## near-surface H out-diffusion in Pd(111), θ_H = 1.7 nm⁻², IS: lowest subsurface minimum at depth ≤ 2.15 Å, FS: lowest on-surface minimum
r2SCAN+rVV10 on rescaled rev-vdW-DF2 geometries results
overall energy barrier without zero-point correction: 0.00 eV

## inward N diffusion at Ru(10-10), 1.4 N nm⁻², initial state: lowest-energy site ≤ 2.15 Å deep, final state: lowest-energy site 2.15–4.3 Å deep
rev-vdW-DF2 results
overall energy barrier without zero-point correction: 2.22 eV
ZPE-corrected barrier minus uncorrected barrier: 0.01 eV
pre-exponential factor at 300 °C: 4.5e+12 s⁻¹

## outward diffusion of H at the stepped Mo(321) surface, the most weakly bound atom of an adsorbed layer of 14.4 H atoms/nm² (8 per cell), with the others left on the surface, from its most stable site 2.15 to 4.3 Å deep to that up to 2.15 Å deep
BEEF-vdW on rescaled rev-vdW-DF2 geometries results
remark: not checked against measurements
overall energy barrier without zero-point correction: 0.27 eV

## near-surface N out-diffusion in Cu(100), θ_N = 1.7 nm⁻², IS: lowest subsurface minimum at depth ≤ 2.15 Å, FS: lowest on-surface minimum
BEEF-vdW on rescaled rev-vdW-DF2 geometries results
overall energy barrier without zero-point correction: 0.08 eV

## near-surface H diffusion into the Si-terminated C54-TiSi₂(111) slab, axes a < b < c, 1.5 H atoms/nm², from its most stable site on the surface to that up to 2.15 Å deep
RPBE on rescaled rev-vdW-DF2 geometries results
remark: not checked against measurements; the clean surface is partly reconstructed
overall energy barrier without zero-point correction: 0.78 eV

## near-surface diffusion of O deeper into Al/Rh-terminated RhAl(110), 4 O adatoms per cell (5.3 per nm²), the least tightly bound one going from its lowest-energy absorbed state up to 2.15 Å deep to the lowest-energy one 2.15–4.3 Å deep, the rest staying on the surface
RPBE on rescaled rev-vdW-DF2 geometries results
remark: not checked against measurements
overall energy barrier without zero-point correction: 1.42 eV

## hydroxylated m-HfO₂(001) (7.6 bridging OH nm⁻²), etch step *Hf + *OH + HCl(g) + H2O(g) → *Hf-Cl + H2O(g) + H2O(g) (HCl turning OH into H2O, with H2O as the proton's relay), 1.06 nm² surface cell
rev-vdW-DF2//r2SCAN+rVV10 results
remark: not checked against measurements; a better way to the gas may need less; no saddle was found
overall activation energy with desorption included, taken as the largest climb from any state to a later one: 1.79 eV

## inward H diffusion at Ir(111), 10.3 H/nm² (6/cell), weakest-bound adatom, surface → subsurface (≤ 2.15 Å deep), most stable site of each, rest on the surface
rev-vdW-DF2 results
remark: not checked against measurements; a lower route may have been missed; the saddle leads to a state with another adatom moved
overall energy barrier without zero-point correction: 1.46 eV
ZPE-corrected barrier minus uncorrected barrier: -0.03 eV
pre-exponential factor at 300 °C: 6.2e+12 s⁻¹